Computed values

Calculations on Ag2HgSiTe2Se2 (C2) with r2SCAN+rVV10 yield a root-mean-square displacement of silicon atoms along a at 298 K of 0.117 angstrom, an rms displacement of Si along the b axis at 298 K of 0.114 angstrom, a u_rms,∥c(Si, 298 K) of 0.117 angstrom, a root-mean-square displacement of tellurium atoms along a at 298 K of 0.150 angstrom, an rms displacement of Te along the b axis at 298 K of 0.159 angstrom and a u_rms,∥c(Te, 298 K) of 0.168 angstrom.